Formula & Symmetry & Case & lab value & Theory & Remark & Result \\
\hline
spinel MgRh2O4 & - & - & - & PBE & - & hole conductivity effective mass (directional harmonic mean) 2.979 m_e \\
LaAgZn & P-6m2 & +2% strain along the [11-20] axis, no transverse cell relaxation & - & PBE & - & average nearest-neighbor distance ⟨d_NN⟩ 2.928 Å; distance from lanthanum to the closest atom in its first coordination shell 3.297 Å; d_max from La to its first coordination shell 3.682 Å \\
K2ClI & R-3m & - & - & MACE-MPA-0 (machine-learned potential) & - & V/N 39 Å3/atom \\
MnFe2Ni9 & Cmmm & -0.8% (001) biaxial strain & - & LDA & - & net magnetic moment μ 1.2 μB/atom \\
MnCoS2 & R-3m & - & - & TPSS & - & net magnetic moment μ 1.4 μB/atom \\
beta′-NbRu & - & at 10 GPa & - & PBEsol & - & change in cell volume -3.561 % \\
monoclinic InSe & C2/m & +0.75% biaxial strain in the (010) plane & unstrained InSe (γ (3R), R3m): highest zone-centre phonon 225 cm⁻¹ (single crystal, A1 nonpolar mode, Raman scattering) & PBE+D3(BJ) & without LO-TO splitting & highest-frequency Γ mode without LO–TO splitting 208 cm⁻¹ \\
PdAuAg6 & P4/mmm & -2.4% (001) biaxial strain & - & r2SCAN & - & (001) out-of-plane strain 3.403 % \\
Zr3TiO8 & Pmm2 & - & - & r2SCAN & - & ΔH_f -3.6 eV/atom \\
CsNbF6 & R-3 & -0.5% uniaxial deformation along [0001] & - & PBEsol & - & frequency of the lowest Γ-point optical mode (negative values denote imaginary frequencies) 35.14 cm⁻¹; ⟨ε_∞⟩ 2.232; polarization-averaged long-wavelength refractive index 1.494; signed birefringence (n_ε − n_ω) 0.024 \\
MgZn2Se3 & P3m1 & - & - & r²SCAN0 & - & computed bandgap energy 3.5 eV \\
Li4TaIr3O8 & R-3m & - & - & PET-OMat-S (machine-learned potential) & - & frequency of the lowest Γ-point optical mode (negative values denote imaginary frequencies) -221.6 cm⁻¹ \\
TiMnGe & Ima2 & - & - & PBE & - & ΔH_f -0.5 eV/atom \\
LaPb2TaO6 & C2/m & +2.4% (001) biaxial strain & - & HSE06@PBE & - & computed minimum vertical band gap 3.057 eV \\
Si4C3Ge & Pm & +1% (001) biaxial strain & - & PBEsol & - & d_max from Si to its first coordination shell 2.291 Å; (001) out-of-plane strain -0.700 % \\
InGaAl2O6 & R3 & -1.6% (0001) biaxial strain & - & PBE & - & cell parameter a 5.002 Å; c 13.72 Å; crystal density 5.604 g cm⁻³; average nearest-neighbor distance ⟨d_NN⟩ 1.923 Å; distance from indium to the closest atom in its first coordination shell 2.079 Å; d_max from In to its first coordination shell 2.276 Å \\
AgAuS & Cmcm & +1.5% (001) biaxial strain & - & PBEsol & - & hole conductivity effective mass (directional harmonic mean) 0.118 m_e \\
RuCo2Ni2Si10 & I4mm & at 8 GPa & - & PBEsol & - & cell parameter a 3.729 Å; c 27.13 Å; crystal density 5.433 g cm⁻³; average nearest-neighbor distance ⟨d_NN⟩ 2.279 Å; distance from silicon to the closest atom in its first coordination shell 2.246 Å; d_max from Si to its first coordination shell 2.670 Å \\
BiBr3 & - & sheet & - & HSE06 & - & ionization energy 8.0 eV \\
NaYBi & I4/mmm & - & - & MACE-MPA-0 (machine-learned potential) & - & V/N 29 Å3/atom \\
TiTaAl6 & P4/mmm & +0.5% (001) biaxial strain & - & r2SCAN & - & N(E) within ~0.2 eV of E_F 0.268 states/eV per atom \\
CdZnTe2 & R3m & - & - & PBEsol & - & frequency of the lowest Γ-point optical mode (negative values denote imaginary frequencies) 33.50 cm⁻¹ \\
NbWMo2 & Fm-3m & - & - & PBEsol & - & frequency of the lowest Γ-point optical mode (negative values denote imaginary frequencies) 188.8 cm⁻¹ \\
Li2TaOsO6 & R3 & - & - & PBE & - & crystal density 7.540 g cm⁻³; average nearest-neighbor distance ⟨d_NN⟩ 1.975 Å; cell parameter a 5.170 Å; c 13.73 Å; ⟨d_NN⟩ (Ta site, 6-fold coordination) 1.997 Å \\